Task: estimate the DFT (r2SCAN) result for Ca2Gd2O5 (space group #55).
Answer: largest atomic moment 6.84 μB, magnetisation 0.00 T and lead of parallel spins over the best other order -3 meV per magnetic atom